First-principles data

SiO2 (I4_1/amd, tetragonal) by PBEsol+D3 -> total energy with respect to the P41212 structure -19.06 meV atom⁻¹
CO2 (P6_222, hexagonal) by DFT-PBE -> total energy with respect to the P41212 structure 235.8 meV atom⁻¹